formula & space group & case & method & remark & result \\
\hline
LiGaTaS4 & Imma & - & DFT (PBEsol) & - & density of states within about 0.4 eV of the Fermi energy 0.325 states/eV per atom \\
CaZn2AsSb & P3m1 & neutral vacant Zn site (Va_Zn) (4-fold site), 30-atom cell & DFT (PBEsol) & - & density of states within about 0.4 eV of the Fermi energy 0.171 states/eV per atom \\
Li2CdSiGe2 & R3m & - & DFT (PBE) & - & density of states within about 0.4 eV of the Fermi energy 0.227 states/eV per atom \\
PdAu2Ag2Sb & P-4m2 & Cd on the Ag site (Cd_Ag) (next to 4 Au and 4 Pd), 25% Cd & DFT (r2SCAN) & - & density of states within about 0.4 eV of the Fermi energy 0.400 states/eV per atom \\
KFe2As2 & I4/mmm & neutral vacant K site (Va_K), 25-atom cell & DFT (LDA) & - & density of states within about 0.4 eV of the Fermi energy 0.904 states/eV per atom; spin polarization P close to the Fermi level -48.47 %; total spin moment ms of the cell 6.122 Bohr magnetons; maximum spin magnetic moment on a single atom 0.852 Bohr magnetons \\
Pt3TeSSe4 & Cm & - & r2SCAN+rVV10 & - & density of states within about 0.4 eV of the Fermi energy 0.246 states/eV per atom \\
HfSeTe & - & Cl substituting for Te in a sheet, 25% Cl & DFT (PBE) & doubtful & density of states within about 0.4 eV of the Fermi energy 0.320 states/eV per atom \\
HfRe2 & P63/mmc & - & DFT (r2SCAN) & - & density of states within about 0.4 eV of the Fermi energy 0.776 states/eV per atom \\
Lu8Te & P-62m & W substituting for Lu (13-fold site), 1 in 24 & DFT (r2SCAN) & - & density of states within about 0.4 eV of the Fermi energy 0.854 states/eV per atom \\
Ti2TaRuAl8 & Amm2 & neutral Al-on-Ti antisite (site 1 of 2), 36-atom cell & DFT (PBE) & - & density of states within about 0.4 eV of the Fermi energy 0.540 states/eV per atom \\
Li2PbIn & P4/mmm & - & DFT (PBE) & - & density of states within about 0.4 eV of the Fermi energy 0.335 states/eV per atom \\
WMo7N8 & P-6m2 & B substituting for N (site 4 of 4), 12.5% B & DFT (PBE) & doubtful: the average over energy may be far from the value at the Fermi level itself, and can even change the other way & density of states within about 0.4 eV of the Fermi energy 0.363 states/eV per atom \\
PtNiSi2 & P4mm & neutral antisite Ni on the Pt sublattice (Ni_Pt), 32-atom cell & DFT (LDA) & - & density of states within about 0.4 eV of the Fermi energy 0.263 states/eV per atom \\
SrCuP & P6_3/mmc & neutral antisite Cu on the P sublattice (Cu_P), 24-atom cell & DFT (PBE) & doubtful & density of states within about 0.4 eV of the Fermi energy 0.242 states/eV per atom \\
α-Sn & Fd-3m & - & DFT (LDA) & - & density of states within about 0.4 eV of the Fermi energy 0.088 states/eV per atom \\
Ba2YTi3O8 & P4/mmm & neutral vacant O site (Va_O) (site 3 of 3), 28-atom cell & DFT (PBE) & - & density of states within about 0.4 eV of the Fermi energy 0.341 states/eV per atom \\
cubic PdSe2 & - & - & rVV10 & - & density of states within about 0.4 eV of the Fermi energy 0.573 states/eV per atom \\
RhCuAl2 & Pmm2 & Ag on the Cu site (Ag_Cu) (site 1 of 3), 1 in 6 & DFT (PBEsol) & - & density of states within about 0.4 eV of the Fermi energy 0.320 states/eV per atom \\
NbWS4 & Pmma & - & PBE+D3(BJ) & doubtful & density of states within about 0.4 eV of the Fermi energy 0.431 states/eV per atom \\
TiCuAl4 & P4/nmm & Ta on the Ti site (Ta_Ti), 1 in 4 & DFT (LDA) & - & density of states within about 0.4 eV of the Fermi energy 0.666 states/eV per atom \\
A15 Nb3Sn & Pm-3n & - & DFT (r2SCAN) & doubtful & density of states within about 0.4 eV of the Fermi energy 1.027 states/eV per atom \\
WHfMo2S5Se3 & Pm & - & optB88-vdW & - & density of states within about 0.4 eV of the Fermi energy 0.275 states/eV per atom; energy of mixing ΔE_mix (reference states: WMo3S5Se3 and WHf3S5Se3, both in space group Pm) 29.48 meV/atom \\
Sn2Mo2S7Se & Pm & - & PBE+D3(BJ) & - & density of states within about 0.4 eV of the Fermi energy 0.354 states/eV per atom \\
Au & - & substitutional Pt (Pt_Au), 1 in 27 & PW91 & doubtful & density of states within about 0.4 eV of the Fermi energy 0.222 states/eV per atom \\